formation of the NF⁺/H⁻ ion pair in electron collisions with free NHF molecules / ωB97M-V//ωB97X-D3(BJ) (remark: not checked against measurements) / thermochemical threshold at 0 K 14.61 eV
the aqueous cleavage of the Si-N bond of SiH3-NHSiH3 (a cluster model of hydrogen-rich nitride or polysilazane) by water (helped by H3PO4), 3 further explicit waters, etchant at 1 mol/L, associative path / LC-ωPBE-D3(BJ)/SMD//B3LYP-D4 (remark: this method missed its lab check; ωB97M-V's Si-N barriers are far below those from measured etch rates) / ΔG‡(25 °C, largest rise from reactants or any earlier minimum) 48.9 kJ mol⁻¹ / log10 of the reaction rate per bond in 1/s from the Eyring equation at 25 °C with 1 M etchant 4.2
α-quartz SiO2 [P3221], vacancy of O, charge +1, spin 1/2, about C1 symmetry, nucleus: O with 2 Si at 1.61 to 1.62 Å, 3.47 Å from the atom with the most spin / hybrid DFT (HSE06) (remark: this charge is never the stable one) / ¹⁷O isotropic hyperfine coupling constant -2.84 MHz / uniaxial hyperfine constant b of the oxygen-17 nucleus (A∥ = a + 2b) -0.36 MHz / quadrupolar coupling constant χ of oxygen-17 -5.40 MHz / η_Q 0.21 / Voronoi spin population of the atom 0.002 electrons / local p-channel spin population (PAW-sphere projection) 0.001 electrons
cubic LiCu2Si [Fm-3m], averaged over orientations, single crystal with fully diffuse surfaces / r2SCAN + a Boltzmann size-effect model (remark: not checked against measurements; its bulk resistivity comes from a calculation that missed its lab check) / thin-film resistivity at 295 K and 5 nm thickness 13.6 μΩ cm / thin-film resistivity at 295 K and 10 nm thickness 9.70 μΩ cm / thin-film resistivity at 295 K and 20 nm thickness 7.53 μΩ cm / thin-film resistivity at 295 K and 50 nm thickness 6.15 μΩ cm
decomposition of adsorbed SiCl to Cl and Si adatoms over nickel-terminated delta-Ni2Si(100) (lattice constants ordered b < a < c) / rev-vdW-DF2 (remark: the saddle is mainly another motion than the bond's breaking) / d_TS(Si-Cl), breaking bond 2.28 Å / magnitude of the imaginary vibrational wavenumber at the saddle point, slab kept rigid 20 cm⁻¹ / net charge on the adsorbate at the saddle point (Bader partitioning) -0.04 e / zero-point energy contribution to the forward activation barrier -0.01 eV
wurtzite Al0.67Sc0.33N with 2.08% In on the cation sublattice, stress-free, one quasi-random Al31Sc16InN48 cell / hybrid DFT (HSE06) (remark: this method missed its lab check) / calculated energy band gap (counting any defect levels) 4.7 eV
θ-Al2O3 [C2/m], interstitial H next to interstitial H, in its lowest form at each charge / DFT (r2SCAN) (remark: the pair may not be bound; not checked against measurements) / Ω_rel for q = +2 with E_F at the valence-band maximum 5.4 Å3 / ΔV_rel (q = +2, E_F = E_C) 19.8 Å3 / change in formation energy per unit tensile biaxial strain in the (001) plane for charge state +2 with the Fermi level at the valence band maximum -139 meV/% / strain sensitivity of the charged-state formation energy at the VBM, q = +2, uniaxial tensile stress along [100], signed per unit tensile strain -60 meV/%
NH2/NH-terminated amorphous Si3N4 (4.3 NH2/nm², 4.3 NH/nm²), H2 adsorbed on a full inhibitor layer of 1,2,4-triazole (bound by triazole + NH2* → C2H2N3* + NH3; 3.4 per nm²), 1.16 nm² cell / ωB97M-V//r2SCAN+rVV10 (remark: r2SCAN+rVV10 missed its lab check on layers' densities and losses; one patch of a glass that a learned potential made; the slab has a lower form) / energy of molecular adsorption, with negative values meaning bound -0.14 eV
solid-state ZrF4, framework structure, space group P42/m, 8 formula units per primitive cell / r2SCAN-D4//rev-vdW-DF2 (remark: the same calculation in rev-vdW-DF2 missed its lab check on differences between like compounds; melting and decomposition are ignored) / log10 vapour pressure (Pa) at 25 °C -24.8 / log10 vapour pressure (Pa) at 400 °C -2.1 / log10 vapour pressure (Pa) at 450 °C -0.9 / log10 vapour pressure (Pa) at 500 °C 0.2 / equilibrium sublimation temperature at p = 1 Torr 888 K
ZrCl3 + NH2 dissociation channel of the isolated ZrCl3(NH2) molecule / r2SCAN-D4//ωB97X-D3(BJ) (remark: not checked against measurements) / bond dissociation energy (BDE) at 0 K 4.12 eV
substrate-free ZrO2 film 8 cation layers thick, cut parallel to the (010) plane of the non-polar Pbcn crystal, indexed on a 5.0 × 5.6 × 5.2 Å cell, bare / r2SCAN+rVV10 (remark: not checked against measurements) / polymorph energy of the bulk from which the slab was cut, measured from the monoclinic (P21/c) bulk 142.5 meV per cation
amorphous InGaZnO4 (cooled at 3 K/ps), Zn atom (bonded to 3 O; to 4 O without the defect; 1.77 Å from the defect) at an O vacancy (charge 0; the missing O was bonded to 1 Ga and 3 Zn; nearest metals Ga at 1.6 Å, Zn at 1.8 Å, Zn at 1.8 Å, Zn at 3.1 Å and Ga at 3.4 Å) / DFT (r2SCAN) (remark: such values missed their lab check; a learned potential made the glass) / ⁶⁷Zn C_Q 20.6 MHz / asymmetry parameter η of the electric field gradient tensor 0.14
bare Cu(111) substrate, ordered monolayer of the amine C6H7N (R-NH2 → RNH2*, R = phenyl), 4.55 molecules per nm², 2 per cell / optB88-vdW on rev-vdW-DF2 geometries (remark: not checked against measurements; not every molecule is bonded to the surface) / grafting energy per molecule from the vapour onto the ungrafted surface (favourable when negative) -1.00 eV
4H-SiC, complex of a B-on-Si substitution and antisite C on the Si sublattice, 4H polytype, charge +1, C1 symmetry, local vibrational mode: the 5th highest of 5 found about its light atoms, mostly of atoms other than the defect's C and B, in a phonon gap / DFT (r2SCAN) (remark: its lab check passed, but had no case like this; the structure may be metastable in r2SCAN; the structure changed as it relaxed; further local modes may be missing) / harmonic frequency ω 676 cm⁻¹ / harmonic wavenumber ν̃ after ¹¹B → ¹⁰B isotope substitution of the defect boron atom 678 cm⁻¹
B2 RuAl [Pm-3m], Si-on-Ru substitution / DFT (r2SCAN) (remark: not checked against measurements) / trace of the relaxation volume tensor 1.2 Å3 / slope of the defect formation energy versus biaxial strain in the (001) plane (tensile positive) -18 meV/% / formation energy change per unit tensile strain under [100] uniaxial stress -6 meV/%
Σ65 (11 3 0)[001] symmetric tilt grain boundary in bcc Mo / DFT (r2SCAN) / r_void,max (void center to nearest nucleus) 2.25 Å